DFT results

| crystal | symmetry | case | functional | result |
|---|---|---|---|---|
| cobalt metal | No. 225 | foreign In atom on the (111) crystal face, In adatom attached to the close-packed B-type step (triangular microfacet) of unreconstructed vicinal (332), terrace width 11.3 Å, one In per 7.3 Å of step | PBEsol | vertical position with respect to the bulk-terminated step edge (positive upward) 0.22 Å; lateral distance from the unrelaxed step edge (positive towards the lower terrace) 2.30 Å; nearest In–Co separation 2.64 Å |
| ruthenium monoaluminide | No. 221 | adsorbed C* on the (110) facet, (5 4 -1) stepped surface, unreconstructed, step direction [1-11], terrace width 10.9 Å, one C every 10.3 Å along the step, C at the step bonding to 1 edge Ru, 1 terrace Ru, 1 Ru at the step base and 1 Al at the step base | PBEsol | vertical position with respect to the bulk-terminated step edge (positive upward) -0.85 Å; lateral distance from the unrelaxed step edge (positive towards the lower terrace) 1.96 Å; nearest C–Ru separation 1.94 Å |